{"compound": "gaseous In(PH3)⁻", "system": "triplet, anion of: (phosphine)indium", "method": "ωB97X-D3(BJ)", "zero-point energy [eV]": 0.670, "lowest harmonic wavenumber [cm-1]": 137, "highest harmonic wavenumber [cm-1]": 2367}
{"compound": "amorphous InGaZnO4 capped with amorphous Al2O3", "system": "mean line of the regular In atoms inside the amorphous InGaZnO4 in a stack", "method": "PBEsol ΔSCF on HSE06 geometries", "remark": "one small model of the interface", "difference of the In 3d binding energy from that of gaseous InCl3 (the solid's counted from the valence band maximum of amorphous InGaZnO4, and the gas's from the vacuum level) [eV]": -10.08}
{"compound": "Si", "system": "substitutional nickel atom, charge -1, spin 1/2, about Cs symmetry, nucleus: Ni with 4 Si at 2.23 to 2.27 Å, part of the defect and with the most spin", "method": "DD-PBE0 on HSE06 geometries", "remark": "not checked against measurements; not the lowest state that a search found; the ground state is unsure", "quadrupole coupling eQVzz/h of ⁶¹Ni [MHz]": -35.4}
{"compound": "amorphous 2:3:1 indium-gallium-zinc oxide", "system": "O atom (bonded to 1 In, 1 Ga and 1 Zn at 1.85 to 2.07 Å), quenched sample no. 2, free of defects", "method": "r²SCAN with semicore states", "remark": "such values missed their lab check; a learned potential made the glass", "quadrupole coupling C_Q of ¹⁷O [MHz]": 6.50}
{"compound": "Co-segregated Mo(001)/TiN(001) coincidence interface", "system": "solute in place of Mo, 3.1 Å away from the interface plane, areal density one solute per 0.79 nm², 8:9 cell matching, rotation angle 45°, TiN in-plane strains of -0.7% and -0.7%", "method": "r2SCAN meta-GGA", "remark": "not checked against measurements; an idealized interface, with no sites tried inside the TiN", "segregation energy from a substitutional site in bulk Mo (negative if bound) [eV]": -0.62}
{"compound": "wurtzite GaN with Gd on 8.33% of the cation sites", "system": "stress-free, one quasi-random Ga44Gd4N48 cell", "method": "GGA-PBEsol", "remark": "not checked against measurements", "lattice constant a [Å]": 3.239, "lattice constant c [Å]": 5.228}
{"compound": "anatase TiO2/SnO2 (001) superlattice", "system": "repeating sequence of 1 then 1 cation planes, unstressed cell", "method": "HSE06 on r²SCAN+rVV10 geometries", "remark": "not checked against measurements", "energy relative to 0.5 anatase TiO2 + 0.5 rutile SnO2 [meV per formula unit]": 224.4}
{"compound": "GaAl7N8", "space_group": "Cm, monoclinic", "system": "tantalum interstitial defect, alloy with ordered site occupancies", "method": "DD-RSH-CAM", "distance from the Ta atom to its nearest neighbour, N (charge +5) [Å]": 1.96, "distance from the Ta atom to its nearest neighbour, N (charge +3) [Å]": 2.08, "distance from the Ta atom to its nearest neighbour, N (charge +2) [Å]": 2.19, "distance from the Ta atom to its nearest neighbour, N (charge +1) [Å]": 2.20, "distance from the Ta atom to its nearest neighbour, N (charge 0) [Å]": 2.02, "distance from the Ta atom to its nearest neighbour, N (charge -1) [Å]": 2.07}
{"compound": "CH2OH* dissociation to HCHO* + H* on Ni-terminated δ-Ni2Si(100) (cell axes ordered b < a < c)", "method": "rev-vdW-DF2", "O-H distance in the transition state (breaking bond) [Å]": 1.39, "magnitude of the transition state's imaginary frequency (rigid slab) [cm-1]": 1063, "net Bader charge on the adsorbate in the transition state [e]": -0.20, "zero-point correction to the forward barrier [eV]": -0.21}
{"compound": "periodic (110) heterostructure of alternating B1-phase MgO and BeO layers", "system": "2 and 2 cation planes in turn, stress-free, space group P1, pseudocubic axes a ≤ b, single domain at 0 K and fixed strain", "method": "DFT-LDA", "remark": "not checked against measurements; the rock-salt cell is probably only metastable; r2SCAN+rVV10 misses the rise in permittivity seen in real (Be,Mg)O films", "permittivity between fields of ±1 MV/cm (normal to the layers)": 7.39, "polarization induced by 1 MV/cm (normal to the layers) [μC/cm²]": 0.57, "energy density stored at 1 MV/cm (normal to the layers) [J/cm³]": 0.28}
{"compound": "dissociative electron ionisation of isolated Cu(NH2)2 (products: Cu(NH2), NH2⁺, 2 e⁻)", "method": "PBE0-D3(BJ)//ωB97X-D3(BJ)", "remark": "not checked against measurements; the double hybrid and the other functionals disagree", "thermochemical threshold energy at 0 K [eV]": 13.89}
{"compound": "amorphous HfO2 with 6.7 OH per nm²", "system": "reaction Hf(NMe2)4 → HfC8H24N4(H)* (in which the surface's O-H bond parts, with what it took from the surface in brackets; Hf(NMe2)4 = tetrakis(dimethylamido)hafnium) at a full inhibitor layer of hexamethyldisilazane (bound by SiMe3(NHSiMe3) + H* → SiC3H9* + SiC3H11N; 2.5 per nm²), 1.19 nm² cell", "method": "ωB97M-V//r²SCAN+rVV10", "remark": "not checked against measurements; a product has no bond to the surface, and might desorb; one patch of a glass that a learned potential made", "reaction energy (from the separated reactants to the adsorbed products) [eV]": -0.92}